Calculated properties

At the DFT-r2SCAN level, Al₂Au₃Sr (Pnma, no. 62) (remark: metallic, and in good metals electrons carry most of the heat) shows a bulk over shear modulus of 2.61, a longitudinal sound speed of 3.60 km/s, a transverse sound speed of 1.81 km/s, a mean sound speed of 2.03 km/s, a Debye temperature of 220 K and a minimum lattice thermal conductivity of 0.53 W/(m K).